A (011) slab of La₆BO₆N₃ (Cmcm, orthorhombic) (terminated by ON (out of LaO₂N) over LaO (out of LaO₂N) and La, from the bulk band edges) was studied in r²SCAN, where its ionization potential (IP) equals 3.6 eV. Nitrogen incorporated on the carbon sublattice (NC) in Mg₂B₂₄C (P4̄n2, tetragonal) (optimal growth conditions for forming the defect) was studied in r²SCAN with HSE06 band edges, where its ΔHf (EF = E_VBM + Eg/2) equals 1.28 eV.